Simulation summary

| compound | symmetry | case | theory | remark | electron effective mass [m_e] |
|---|---|---|---|---|---|
| ordered Zr₀.₅Ti₀.₅O₂ | #115 | at 10 GPa | TPSS | doubtful | 1.00 |
| β-P₄S₅ | - | +1.8% shear, axes [100] and [010] | r2SCAN+D3(BJ) | doubtful | 0.86 |
| AlTaO₄ | #115 | - | rev-vdW-DF2 | doubtful | 0.82 |
| cubic HfO₂ | - | - | r²SCAN | - | 0.85 |